{"formula": "LuAgMg2S4", "sg": "Cmmm", "xc": "r2SCAN+rVV10", "volume [Å³ per atom]": 19.1}
{"formula": "LiMgNb3O6", "sg": "P6322", "xc": "DFT-r2SCAN", "volume [Å³ per atom]": 10.5}
{"formula": "Sr3GeS2", "sg": "C2/m", "xc": "r2SCAN+rVV10", "volume [Å³ per atom]": 28.2}
{"formula": "MgHf2N3", "sg": "Immm", "xc": "DFT-r2SCAN", "volume [Å³ per atom]": 11.2}